{"formula": "SiH4 adsorbed on Mo(110) precovered with 6.2 I per nm²", "case": "1.12 nm² cell", "xc": "rev-vdW-DF2", "remark": "the layer rearranges into a higher form than its reference, and a lower one may exist; it may split as it lands", "closest Si(ads)–Mo(surf) contact [Å]": 2.48, "closest H(ads)–Mo(surf) contact [Å]": 1.79, "longest Si–H bond in the adsorbed species [Å]": 1.73}
{"formula": "SiH3SiH2SiH2 adsorbed on the Si-terminated Mo3Si(110) surface precovered with 8.9 Si atoms/nm²", "case": "1.35 nm² surface supercell", "xc": "rev-vdW-DF2", "closest Si(ads)–Mo(surf) contact [Å]": 2.55, "minimum Si-Si bond length between adsorbate and surface [Å]": 2.71, "closest H(ads)–Mo(surf) contact [Å]": 1.83, "longest Si–H bond in the adsorbed species [Å]": 1.71, "longest Si-Si bond length in the adsorbate [Å]": 2.37}